r²SCAN run on cubic Rb2NaZnF6 (Fm-3m) finished: site moments (Zn) = 0.27 μB, site moments (F) = 0.12 μB
r²SCAN+U run on orthorhombic Na2NpCl5 (Cmcm) finished: site moments (Np) = 3.67 μB
r²SCAN run on tetragonal SrEuAg2S2F2 (P4mm) finished: site moments (Eu) = 6.69 μB
r²SCAN+rVV10 run on orthorhombic KHgPuS3 (Cmcm) finished: site moments (Pu) = 4.77 μB
r²SCAN+U run on monoclinic GdNiB5O10 (P21/c) finished: site moments (Gd) = 6.86 μB, site moments (Ni) = -1.72 μB
r²SCAN run on monoclinic NbV3Mo (C2/m) finished: site moments (Mo) = -0.11 μB
r²SCAN run on GdPdSbO6 (P312) finished: site moments (Gd) = 6.87 μB
r²SCAN+U+rVV10 run on trigonal Cs3LiCr2Br9 (P-3m1) finished: site moments (Cr) = 3.28 μB
r²SCAN+rVV10 run on triclinic NaYbP2S6 (P-1) finished: site moments (Yb) = 0.22 μB
r²SCAN run on tetragonal ZrRu4Zn2Ge (P4/mmm) finished: site moments (Zr) = -0.05 μB, site moments (Ru) = 0.28 μB
r²SCAN run on FePd2Pt8 (C2/m) finished: site moments (Fe) = 3.56 μB, site moments (Pd) = 0.23 μB
r²SCAN run on rhombohedral Ba3CdRuO6 (R-3c) finished: site moments (Ru) = 1.12 μB
r²SCAN run on hexagonal Sc6PdSn2 (P-62m) finished: site moments (Pd) = 0.08 μB, site moments (Sn) = -0.05 μB
r²SCAN+rVV10 run on monoclinic C10H14N8NiO2 (C2/m) finished: site moments (Ni) = 1.66 μB, site moments (O) = 0.04 μB
r²SCAN run on cubic TiVRuAl (F-43m) finished: site moments (Ti) = 0.29 μB, site moments (V) = 2.01 μB, site moments (Ru) = -0.16 μB
r²SCAN run on Ce2UTaN4 (P2/m) finished: site moments (U) = 0.95 μB